Simulation summary

DFT-HSE06 run on Na2CdMnCl6 (R3), neutral Na vacancy (site 1 of 2), 30-atom cell, from the pure elements (remark: doubtful: it includes the strain energy of another functional's geometry) finished: E_f = 4.85 eV